DFT results

Crystal & Space group & System & Theory & Remark & Result \\
\hline
aqueous Si(OH)3-F + OH⁻ reaction (Si-F bond broken) & - & associative pathway, 3 additional explicit waters, etchant concentration 1 mol/L & ωB97M-V/SMD//B3LYP-D4 & this method missed its lab check & free energy of the pre-reaction complex with respect to the isolated reactants at 25 °C -24.2 kJ/mol; Gibbs free energy of the first transition state (Si-O bond formation and 2 H transfers) relative to the separated reactants at 25 °C 23.6 kJ/mol; Gibbs free energy change for forming the intermediate adduct from the separated reactants at 25 °C -21.9 kJ/mol; Gibbs free energy of TS2 (Si–F bond cleavage) relative to the separated reactants at 25 °C -14.8 kJ/mol; Gibbs free energy change from the separated reactants to the product complex at 25 °C -40.4 kJ/mol \\
molybdenum (Mo) & Im-3m & random substitution of molybdenum by aluminum, mean over directions with stationary atoms, 6.0 defects for every 100 sites of the host lattice & PBEsol + Kubo-Greenwood & not checked against measurements & residual (zero-temperature) resistivity 37.5 uOhm cm; ratio of residual resistivity ρ0 to defect content 6.2 μΩ cm per % of sites \\
otherwise H-saturated Si(001)(2×1) & - & reaction SiH2CH3* + H* → SiH2* + CH4(g) (elimination from an adsorbed fragment; the group's CH3 leaves with the other site's H) at the two atoms of one dimer (Ge-SiH2CH3 and Ge-H), periodic surface cell, 2.36 nm² & rev-vdW-DF2//r2SCAN+rVV10 & not checked against measurements & ΔE‡ 2.36 eV \\
gas-phase reaction V(NEtMe)4 + H2O → V(NEtMe)3(OH) + HNEtMe & - & - & r2SCAN-D4//PBE0-D3(BJ) & not checked against measurements & reaction enthalpy at 298 K -32.5 kJ/mol \\
α-quartz silica & P3221 & Sn_Si defect, total spin moment of 0 μB in the 0 charge state and 1 μB in the -1 charge state & HISS & the same atoms are lower as another defect; one vibration describes it poorly; such values missed their lab check & SHR in charge state 0, from the geometry of charge state -1 93; ħΩ (charge 0, 0/-1 configuration coordinate) 22 meV; SHR in charge state -1, from the geometry of charge state 0 55; ħΩ (charge -1, 0/-1 configuration coordinate) 27 meV; emission FWHM at 0 K for hole capture in charge state -1 0.65 eV \\
surface reaction Co(CO)(NO)_ads → Co(CO)_ads + NO_ads at the Al/Co-terminated (110) surface of CoAl & - & - & harmonic transition-state theory on rev-vdW-DF2 & this method missed its lab check on barriers; the saddle has no imaginary mode on a rigid slab & log10 kf(200 °C) in s⁻¹ 7.1; log10 kf(300 °C) in s⁻¹ 8.1; log10 kf(400 °C) in s⁻¹ 8.8; base-10 logarithm of the per-site reverse rate constant in s⁻¹ at 300 °C and unit coverages 10.9 \\
melt-quenched amorphous InGaZnO4 (quench rate 270 K/ps) & - & In atom (with a share of the trapped electrons; neighbours O at 2.10, 2.16 and 2.25 Å; nearest metal In at 2.81 Å; 2.71 Å from the defect) at interstitial H (charge -1; as a hydroxyl; nearest metals Zn at 2.4 Å, Zn at 2.5 Å, In at 2.7 Å, In at 2.8 Å and Ga at 3.2 Å) & HSE06 on r2SCAN geometries & such values missed their lab check, which had only other elements; a learned potential made the glass; metals trap two of the electrons, and in HSE06 such forms are almost never as stable as charge +1 & ¹¹⁵In quadrupolar coupling constant C_Q -393 MHz; EFG asymmetry parameter η 0.62 \\
gas-phase reaction HN(CH3)2 + Si(OCH3)(OSiH3)3 → Si(OH)(OSiH3)3 + N(CH3)3 & - & second reactant: a molecular model of a methoxy group; surface modeled: silica & ωB97X-D3(BJ) & - & ΔS_rxn at 298 K and 1 bar -17.7 J/(mol K); ΔZPE of reaction -1.9 kJ/mol \\
1,3-dimethylimidazol-2-ylidene adsorbed on bare α-MoO3(010) & - & adsorbed without dissociation, 0.77/nm² & r2SCAN+rVV10 & - & length of the shortest adsorbate-to-surface C-O bond 1.27 angstrom; largest change in C-N bond length on adsorption -0.014 angstrom \\
the gas-phase ligand exchange SiH3N(CH3)2 + Al(N(CH3)2)3 → SiH2(N(CH3)2)2 + AlH(N(CH3)2)2 & - & - & ωB97M-V//ωB97X-D3(BJ) & not checked against measurements & enthalpy of reaction at 298 K 5.4 kJ/mol; Gibbs free energy of the products relative to the reactants at 100 °C and 1 bar 1.5 kJ/mol; Gibbs free energy of the products relative to the reactants at 200 °C and 1 bar 0.7 kJ/mol; Gibbs free energy of the products relative to the reactants at 300 °C and 1 bar 0.1 kJ/mol; Gibbs free energy of the products relative to the reactants at 400 °C and 1 bar -0.6 kJ/mol \\
CCHCHCHCCHCHC adsorbed on Rh(111) precovered with 6.0 O per nm² & - & 1.01 nm² cell & r2SCAN+rVV10//rev-vdW-DF2 & the same calculation in rev-vdW-DF2 missed its lab check on clean surfaces; the layer rearranges into a higher form than its reference, and a lower one may exist; the slab's lower magnetic state isn't used & ΔEf [CH4(g)/H2(g) reference] 9.99 eV; adsorption energy relative to that on the clean surface (positive = destabilized) 1.85 eV \\
dissociative electron attachment to gas-phase MoCl3(NH2) yielding MoCl2(NH2)⁻ + Cl & - & - & B2GP-PLYP-D3(BJ)//ωB97X-D3(BJ) & not checked against measurements & thermodynamic threshold energy at 0 K 1.98 eV \\